DFT results

According to DFT (PBEsol), the band of the Si-O stretch of OH bonded to Si (mixed with the motion of the slab's own bonds; the lower in wavenumber of 2 such; 4 modes per cell) at the reacting site before the step O-H* + Si(nPr)(OMe)3 → O-Si(OMe)3* + C3H8 on a-SiO2 (4.1 OH/nm²) (1.5 nm² per periodic cell) (remark: not checked against measurements; one small patch, and a learned potential made the glass; rough, from few k-points) has an infrared intensity (per cell, summed over both in-plane directions) of 580 km/mol. According to DFT (PBEsol), the band of the Si-H stretch of SiH bonded to Ge and two Si (one mode per cell) beside the reacting site before the step Si2H6(g) → Si2H5* + H* (at two bonded surface atoms (bare Ge and bare Ge)) on H-terminated Si(110) (apart from the reaction site) (1.3 nm² per periodic cell) (remark: not checked against measurements) has an infrared intensity (per cell, field normal to the surface) of 8.6 km/mol. According to r²SCAN+rVV10, the band of the symmetric C-H stretch of CH2 bonded to C and Ru (2 modes per cell) at the reacting site after the step Ru(dmbd)(CO)3 → Ru(dmbd)(CO)2* + CO (dmbd = 2,3-dimethylbutadiene) on hydroxylated (0001) surface of α-Al2O3 at a bridging OH coverage of 15.3 nm⁻² (1.4 nm² per periodic cell) (remark: not checked against measurements; the product may have lower forms) has an infrared intensity (per cell, field normal to the surface) of 1.8 km/mol. At the rev-vdW-DF2 level, the band of the rock of CH3 bonded to Ir (2 modes per cell) at the reacting site after the step Pt(MeCp)Me3 → Pt(MeCp)Me2* + Me* on bare Ir(111) (1.0 nm² cell) (remark: not checked against measurements; other bonds also changed, which the equation doesn't show; the product may have lower forms) shows an infrared intensity (per cell, field normal to the surface) of 0.6 km/mol. According to rev-vdW-DF2, the band of the antisymmetric C-H stretch of CH3 bonded to N (the higher in wavenumber of 2 such; 2 modes per cell) at the reacting site after the step N-Hf(NH2)(NMe2)2* + NH3 → N-Hf(NH2)2(NMe2)* + HNMe2 (earlier: Hf(NMe2)4 binds at N-H and loses NMe2 as HNMe2, then NH3 replaces the grafted group's NMe2 with NH2, releasing HNMe2) on β-Si3N4(0001) with 6.0 NH2 and 6.0 NH per nm² (1.5 nm² cell) (remark: not checked against measurements; the product may have lower forms) has an infrared intensity (per cell, field normal to the surface) of 7.2 km/mol. According to rev-vdW-DF2, the band of the rock of CH3 bonded to N (mixed with the N-C stretch of CH2 bonded to C and N; rock of CH3 bonded to C; the higher in wavenumber of 2 such; 3 modes per cell) at the reacting site after the step O-H* + Hf(NEtMe)4 → O-Hf(NEtMe)3* + HNEtMe on germanium (100)-(2×1) surface with one OH group and one hydrogen atom per dimer and the groups lined up on one side of the row (1.3 nm² per periodic cell) (remark: not checked against measurements; the product may have lower forms) has an infrared intensity (per cell, field normal to the surface) of 7.8 km/mol. According to DFT (PBEsol), the band of the torsion of OH bonded to Mo (mixed with the bend of OH bonded to Mo; one mode per cell) at the reacting site after the step O-MoO2Cl* + H2O → O-MoO2(OH)* + HCl (earlier: MoO2Cl2 binds at O-H and loses Cl as HCl) on a-InGaZnO4 (6.9 OH/nm²) (1.2 nm² per periodic cell) (remark: not checked against measurements; one small patch, and a learned potential made the glass; the product may have lower forms) has an infrared intensity (per cell, field normal to the surface) of 44 km/mol. According to DFT (PBEsol), the band of the rock of CH3 bonded to Si (the higher in wavenumber of 2 such; 3 modes per cell) at the reacting site after the step O-H* + SiMe3(NMe2) → O-SiMe3* + HNMe2 on hydroxylated m-HfO2(-111) with 2.3 terminal and 2.3 bridging OH groups per nm² (1.3 nm² per periodic cell) (remark: not checked against measurements; the product may have lower forms) has an infrared intensity (per cell, field normal to the surface) of 0.5 km/mol. At the rev-vdW-DF2 level, the band of the scissor of BH2 bonded to Si (one mode per cell) at the reacting site after the step BH3(g) → BH2* + H* (at the two atoms of one dimer (bare Si and bare Si)) on clean Si0.5Ge0.5(001)(2×1) (2.5 nm² per periodic cell) (remark: not checked against measurements; the product may have lower forms) shows an infrared intensity (per cell, field normal to the surface) of 12 km/mol. At the r²SCAN+rVV10 level, the band of the scissor of SH2 bonded to Zn (3 modes per cell) at the reacting site before the step S-H* + MoO2Cl2 → S-MoO2Cl* + HCl on mixed adlayer of H2S, SH and H on sphalerite-structure ZnS(110), formed by adsorbing one molecule per top-layer Zn and dissociating a third of the molecules (1.2 nm² per periodic cell) (remark: not checked against measurements) shows an infrared intensity (per cell, field normal to the surface) of 4.5 km/mol. At the r²SCAN+rVV10 level, the band of the symmetric Ru-F stretch of F bonded to three Ru (one mode per cell) at the reacting site before the step WF5* → WF4* + F* (earlier: WF6 dissociates at its bond to F) on pristine Ru(0001) (1.0 nm² per periodic cell) (remark: not checked against measurements) shows an infrared intensity (per cell, field normal to the surface) of 6.1 km/mol. At the DFT (PBEsol) level, the band of the symmetric Si-C stretch of CH3 bonded to Si (one mode per cell) at the reacting site after the step N-H* + SiMe3(NMe2) → N-SiMe3* + HNMe2 on (NH2 + H)/GaN(10-10) at full coverage (one NH2 atop each surface Ga, one H atop each surface N) (1.0 nm² per periodic cell) (remark: not checked against measurements; another conformer than in r2SCAN+rVV10; the product may have lower forms; rough, from few k-points) shows an infrared intensity (per cell, summed over both in-plane directions) of 5.7 km/mol. At the rev-vdW-DF2 level, the band of the S-H stretch of SH bonded to three Mo (one mode per cell) at the reacting site after the step H2S → SH* + H* (H2S dissociates at a bond to H) on Mo(110), with half a layer of O in threefold hollows (2×1) (1.1 nm² cell) (remark: not checked against measurements; the product may have lower forms) shows an infrared intensity (per cell, field normal to the surface) of 0.9 km/mol.